Calculated properties

A-type Ce2O3 by r2SCAN+U shifted to the HSE06 gap → photon energy at which the direct absorption coefficient reaches 1 μm⁻¹ 2.99 eV, calculated absorption onset relative to the band gap 0.04 eV, photon energy at which the direct absorption coefficient reaches 10 μm⁻¹ 3.05 eV, direct absorption coefficient at 589 nm 0.00 per μm, ideal solar conversion efficiency of a 0.5 micron thick PV cell without phonon-assisted absorption 4.6 %
Cs2SmYS4 (P2/m, #10) by r2SCAN+rVV10 shifted to the HSE06 gap (remark: 4f levels left out) → photon energy at which the direct absorption coefficient reaches 1 μm⁻¹ 3.49 eV, calculated absorption onset relative to the band gap 0.48 eV, photon energy at which the direct absorption coefficient reaches 10 μm⁻¹ 3.69 eV, direct absorption coefficient at 589 nm 0.00 per μm, ideal solar conversion efficiency of a 0.5 micron thick PV cell without phonon-assisted absorption 1.3 %
BaVF6 (C2/m, #12) by r2SCAN+U shifted to the HSE06 gap → photon energy at which the direct absorption coefficient reaches 1 μm⁻¹ 3.39 eV, calculated absorption onset relative to the band gap 0.17 eV, photon energy at which the direct absorption coefficient reaches 10 μm⁻¹ 6.18 eV, direct absorption coefficient at 589 nm 0.00 per μm, ideal solar conversion efficiency of a 0.5 micron thick PV cell without phonon-assisted absorption 0.7 %
ZnSb2F12 (P-1, #2) by r2SCAN+rVV10 shifted to the HSE06 gap → photon energy at which the direct absorption coefficient reaches 1 μm⁻¹ 6.73 eV, calculated absorption onset relative to the band gap 0.16 eV, photon energy at which the direct absorption coefficient reaches 10 μm⁻¹ 7.47 eV, direct absorption coefficient at 589 nm 0.00 per μm, ideal solar conversion efficiency of a 0.5 micron thick PV cell without phonon-assisted absorption 0.0 %